DFT results

At the HSE06 level, Cu7Sn [Fm-3m] shows a formation energy of 0.00 eV/atom.